Within DFT-r2SCAN, an Ag interstitial defect in monoclinic HfO2 (in the q = +1 charge state) is found to have a Bader charge of O (mean over 2 atoms 2.1 Å from the defect's centre) of -1.25 e, a Bader charge of O (one atom 2.2 Å from the defect's centre) of -1.32 e, a Bader charge of O (mean over 2 atoms 2.4 Å from the defect's centre) of -1.29 e, a Bader charge of Hf (mean over 2 atoms 2.6 Å from the defect's centre) of 2.59 e, a Bader charge of O (one atom 2.6 Å from the defect's centre) of -1.36 e and a Bader charge of O (one atom 2.8 Å from the defect's centre) of -1.35 e.
Within r²SCAN+rVV10, Be-doped m-HfO2 (P21/c), 3.12 cat% Be, with 1.56% compensating O vacancies (+2% biaxial strain relative to the polar phase's (001) plane, lowest-energy orientation for this phase, one Hf31BeO63 SQS cell) (remark: not checked against measurements) is found to have a mean static permittivity (at fixed strain) of 17.0, a static permittivity normal to the film (at fixed strain, with its long axis in the film's plane and its twofold axis in the film's plane) of 19.0, a mean optical permittivity of 4.49, a lowest principal static permittivity (at fixed strain) of 14.4, a middle principal static permittivity (at fixed strain) of 17.6 and a highest principal static permittivity (at fixed strain) of 19.0.
Within DFT-PBEsol, a cluster of 6 W atoms on the bare GaN(10-10) surface (lowest-energy structure found, unreacted with the surface) (remark: the same calculation in r2SCAN+rVV10 missed its lab check; a larger cell may hold a lower, longer shape) is found to have a binding energy per atom against isolated adatoms (positive if bound) of 1.71 eV, an energy per atom relative to the bulk metal of 2.51 eV, a binding energy per atom against free atoms (positive if bound) of 6.63 eV and an energy to split into adsorbed clusters of 3 and 3 atoms of 3.91 eV.
Within scalar-relativistic LDA, an isolated system of one neutral yttrium atom and one neutral thallium atom (lowest potential curve found, separated-atom asymptote set to zero) (remark: not checked against measurements) is found to have an interaction energy (0.35 Å apart) of 10636.7 eV, an interaction energy (0.4 Å apart) of 7330.7 eV, an interaction energy (0.45 Å apart) of 5136.7 eV, an interaction energy (0.5 Å apart) of 3662.4 eV, an interaction energy (0.6 Å apart) of 2003.2 eV and an interaction energy (0.7 Å apart) of 1175.8 eV.
the gas-phase dissociation ZnCl(NMe2) → Zn(NMe2) + Cl was studied in CCSD(T)//ωB97X-D3(BJ) (remark: not checked against measurements), where its bond dissociation energy at 0 K equals 4.67 eV.
Sb at the Si position in zircon-type HfSiO4 was studied in DFT-r2SCAN, where its Bader charge of the Sb atom (defect charge +1) equals 2.96 e, its Bader charge of the Sb atom (defect charge 0) equals 2.42 e and its Bader charge of the Sb atom (defect charge -1) equals 1.98 e.
a free-standing (112) film of 6 cation layers cut from tetragonal (P42/nmc) Hf0.5Zr0.5O2 (indexed on a 3.6 × 3.6 × 5.2 Å cell, Hf and Zr in alternate planes, bare) was studied in r²SCAN+rVV10 (remark: not checked against measurements; the film left that phase as it relaxed, and what it became depends on the search; the k-mesh can miss a band edge), where its ionisation energy (mean of both faces) equals 5.88 eV, its electron affinity (mean of both faces) equals 1.83 eV and its calculated band gap (counting any surface states) equals 4.0 eV.
the reaction CO2* → CO* + O* on Mo(110) precovered with 10.7 O per nm² (1.12 nm² cell) was studied in r²SCAN+rVV10//rev-vdW-DF2 (remark: the same calculation in rev-vdW-DF2 missed its lab check on clean surfaces' barriers; the layer has a lower arrangement that the search missed), where its activation barrier from the adsorbed reactant equals 0.27 eV, its reverse activation barrier from the separately adsorbed products equals 2.15 eV and its energy of the transition state less that on the clean surface, both relative to the gas equals 1.18 eV.
An O atom (bonded to 2 In and 2 Zn; 3.35 Å from the defect) at interstitial H (charge -1; as a hydroxyl; nearest metals Zn at 2.7 Å, In at 2.7 Å, In at 2.8 Å, Zn at 2.8 Å and In at 3.0 Å) in non-crystalline In-Zn oxide of metal composition In:Zn = 1:1 was studied in DFT-r2SCAN (remark: such values missed their lab check; a learned potential made the glass; it may ionize in a larger cell; metals trap two of the electrons, and in HSE06 such forms are almost never as stable as charge +1; includes a lasting rearrangement of the glass), where its quadrupole coupling C_Q of ¹⁷O equals 1.83 MHz and its field-gradient asymmetry η equals 0.84.
Within r²SCAN+rVV10, polar orthorhombic (Pca21) Hf0.5Zr0.5O2 with uncompensated vacancies on 1.56% of the O sites (stress-free, one quasi-random Hf16Zr16O63 cell) (remark: not checked against measurements) is found to have a Hill bulk modulus of 216 GPa and a Hill shear modulus of 114 GPa.
Vacancy-assisted Co migration in tetragonal Mo2N (I41/amd) (substituting for Mo, as a complex with a vacant Mo site) was studied in PBEsol on r²SCAN geometries (remark: not checked against measurements; the host's order may not be its lowest; the perfect host can distort, which makes this less sure; a lower path may be missing; activation energies built on it missed their lab check), where its migration barrier (in all three dimensions) equals 2.43 eV and its top of the highest hop in which the guest moves (above the lowest guest-vacancy pair) equals 1.18 eV.
an extra Ir atom in amorphous SiO2 (charge +2, Fermi level at mid-gap, mean over cells' lowest sites) was studied in r²SCAN+rVV10 on r²SCAN geometries (remark: not checked against measurements; a learned potential made the glass), where its solution energy (against bulk Ir) equals 7.53 eV and its solution energy (against a free Ir atom) equals -0.04 eV.
Si at the Ta position in B-Ta2O5 was studied in DD-RSH-CAM (remark: this method missed its lab check), where its transition level above valence band (+3/-1) equals 2.49 eV and its transition level below conduction band (+3/-1) equals 3.16 eV.
Within r²SCAN+rVV10, a surface As atom (bonded to H and 3 Ga; 1.6 Å below the surface's top heavy atom; one of 6 alike) of GaAs(110), with one OH on each top Ga and one H on each top As (remark: the surface is metastable, as it has a lower form) is found to have a bond length As-H of 1.50 Å, a shortest bond length As-Ga of 2.44 Å and a longest bond length As-Ga of 2.45 Å.
Within RPBE ΔSCF on r²SCAN+rVV10 geometries, a surface Ir atom (bonded to 9 Ir, and to N of the adsorbate; 0.1 Å above the adsorbate-free surface's top heavy atom; one of 3 alike) beside intact adsorbed NO on bare Ir(111) (coverage 0.98 per nm²) is found to have a core-level Ir 4f7/2 binding energy (from the Fermi level, calibrated to one measured line) of 60.53 eV and a core-level Ir 4f7/2 binding-energy shift (relative to the substrate's own line) of -0.28 eV.
bond scission in a free GaH2(NiPr2) molecule to form GaH2 and NiPr2 was studied in ωB97M-V//ωB97X-D3(BJ) (remark: not checked against measurements), where its bond dissociation energy at 0 K equals 3.36 eV.
SiF3CH3 adsorbate on TaSi2(10-12), Si-terminated was studied in rev-vdW-DF2, where its zero-point energy change on adsorption equals 0.01 eV, its net Bader charge on the adsorbate equals -0.06 e, its work function change on adsorption (one adsorbate per 1.53 nm²) equals -0.03 eV and its highest harmonic wavenumber of the adsorbate equals 3038 cm-1.
Within r²SCAN-D4//ωB97X-D3(BJ), the gas-phase dissociative ionization e⁻ + GaMe3(AsH3) → GaMe2(AsH3)⁺ + CH3 + 2 e⁻ (remark: not checked against measurements) is found to have a thermochemical threshold energy at 0 K of 8.32 eV.
halite-type Ga0.75Sc0.25N with lutetium replacing 12.5% of the host cations (fully relaxed, single Ga30Sc12Lu6N48 SQS) was studied in HSE06 on r²SCAN+rVV10 geometries (remark: this method missed its lab check), where its calculated band gap (counting any defect levels) equals 2.7 eV.
stage-1 LiC6 (crystal structure from r2SCAN) was studied in PBEsol + Boltzmann transport with a constant relaxation time (remark: the same calculation in r2SCAN missed its lab check on Hall coefficients for a constant mean free path; so anisotropic that a polycrystal's value can lie far from the mean), where its ordinary weak-field Hall coefficient at 295 K (negative if electron-like) (field along a) equals -2.71 ×10⁻¹⁰ m³/C, its ordinary weak-field Hall coefficient at 295 K (negative if electron-like) (field along c) equals 0.562 ×10⁻¹⁰ m³/C and its ordinary weak-field Hall coefficient at 295 K (negative if electron-like) (averaged over directions) equals -1.62 ×10⁻¹⁰ m³/C.
the coincidence interface of NiAl(110) with N-terminated wurtzite AlN(000-1) (coincidence-site match of 8:11 surface cells, θ = 12.4°, AlN strain 3.7%, -2.7%) was studied in r²SCAN+rVV10 (remark: the same calculation in r2SCAN missed its lab check; an idealized interface; the partner is strained, as a thick film wouldn't be; a lower structure may exist; depends a little on the partner's thickness), where its work of adhesion equals 3.86 J/m².
an unsupported (011) nanosheet comprising 8 cationic layers of m-ZrO2 (P21/c) (biaxially strained by -1.5%, no adsorbates) was studied in r²SCAN+rVV10 (remark: not checked against measurements), where its in-plane stress along the cell's 5.05 Å edge (of the equally strained bulk crystal, positive if tensile) equals -4.39 GPa, its in-plane stress perpendicular to the cell's 5.05 Å edge (of the equally strained bulk crystal, positive if tensile) equals -4.99 GPa, its in-plane shear stress magnitude along the cell's 5.05 Å edge (of the equally strained bulk crystal) equals 0.79 GPa, its surface stress along the cell's 5.05 Å edge (positive if tensile) equals 0.28 N/m, its surface stress perpendicular to the cell's 5.05 Å edge (positive if tensile) equals 5.37 N/m and its magnitude of the shear surface stress along the cell's 5.05 Å edge equals 0.96 N/m.
Within harmonic transition-state theory on optB88-vdW//rev-vdW-DF2, *C2H4 → *CH2CH + *H on the Al/Rh-terminated RhAl(110) facet (remark: the same calculation in rev-vdW-DF2 missed its lab check on barriers) is found to have a log10 of the forward rate constant in s⁻¹ (200 °C) of 5.0, a log10 of the forward rate constant in s⁻¹ (300 °C) of 6.3, a log10 of the forward rate constant in s⁻¹ (400 °C) of 7.2, a log10 of the backward rate constant in s⁻¹ (300 °C, per site at unit coverages) of 8.8 and a log10 of the reaction probability per collision from the gas (300 °C) of -1.3.
tetragonal TiCu2P (I41/amd) (crystal structure from r2SCAN) was studied in r²SCAN + Boltzmann transport with a constant mean free path (remark: not checked against measurements), where its transverse orbital magnetoresistance Δρ/ρ (averaged over three axes, with field times mean free path at 100 T nm) equals 4.3 %, its transverse orbital magnetoresistance Δρ/ρ (averaged over three axes, with field times mean free path at 1000 T nm) equals 97 %, its longitudinal orbital magnetoresistance Δρ/ρ (averaged over three axes, with field times mean free path at 100 T nm) equals 1.3 % and its longitudinal orbital magnetoresistance Δρ/ρ (averaged over three axes, with field times mean free path at 1000 T nm) equals 21 %.